Computed values

surface reaction Al(CH3)2Br_ads → Al(CH3)2_ads + Br_ads on single-crystal Mo(111) / rev-vdW-DF2 (remark: this method puts whole depositions too far uphill) / ΔE of reaction with adsorbates at infinite separation: -0.26 eV
clean Ru(0001), reaction [C4H9S]* + HfCl4 → Cl* + [C4H9S]HfCl3 at a full inhibitor layer of butanethiol (bound by BuSH → C4H9S* + ½ H2; 5.7 per nm²), 10 Pa gas pressure, 1.57 nm² cell / transition-state theory on rev-vdW-DF2//r2SCAN+rVV10 (remark: not checked against measurements; from a constrained structure, not a true saddle; the top may be a constrained point on the way into the layer; with estimated vibrations) / Arrhenius Ea of the reaction from the adsorbed state at 250 °C: 2.59 eV / log k (base 10, k in s⁻¹) for the surface reaction from the adsorbed state at 250 °C: -12.0 / log10 of the reaction probability at 250 °C: -26.7